DFT results

| Formula | Symmetry | Functional | Average electron effective mass [m_e] |
|---|---|---|---|
| FrAgF5 | Immm | DFT (r2SCAN) | 0.15 |
| Cs3Rb2ReO6 | C2/m | DFT (r2SCAN) | 0.98 |
| KLa2PtO5 | P4/mbm | DFT (r2SCAN) | 8.70 |
| In2UBr2Cl4 | C2/m | r²SCAN+U | 29.00 |
| C2H2BF3IN | P21/c | r²SCAN+rVV10 | 6.20 |
| RbBaTaS4 | Pnma | r²SCAN+rVV10 | 2.30 |
| K2Li4SbP | Pmm2 | DFT (r2SCAN) | 0.34 |
| RbKFe2Se4 | C2 | r²SCAN+rVV10 | 4.50 |
| KY3Ag2Se6 | C2/m | r²SCAN+rVV10 | 0.70 |
| ErCrO3 | Pnma | r²SCAN+U | 1.40 |
| C10H10ClN3O2S | Cc | r²SCAN+rVV10 | 11.00 |
| Rb3Ce(PO4)2 | P-3m1 | r²SCAN+U | 28.00 |
| LiTl2AgSe2 | Ibam | r²SCAN+rVV10 | 0.24 |
| vacancy-ordered double perovskite Rb2ZrCl6 | Fm-3m | r²SCAN+rVV10 | 2.30 |
| TlSb3F18 | P-3 | r²SCAN+rVV10 | 1.20 |
| SmErIn2Se4 | P2/m | r²SCAN+rVV10 | 0.69 |
| C18H14O | P21 | r²SCAN+rVV10 | 4.90 |
| LiMgRhO4 | Imma | DFT (r2SCAN) | 10.00 |
| CaBiFeO5 | P21/c | r²SCAN+U | 0.72 |
| RbRuCl6 | R-3m | r²SCAN+rVV10 | 22.00 |
| Cs2LiCr(CN)6 | P21/c | DFT (r2SCAN) | 4.90 |
| La2Pt2O5 | P42/m | DFT (r2SCAN) | 1.30 |
| K2ScSi4O10F | I4/m | DFT (r2SCAN) | 0.54 |
| AcAgCl4 | C2/m | r²SCAN+rVV10 | 0.52 |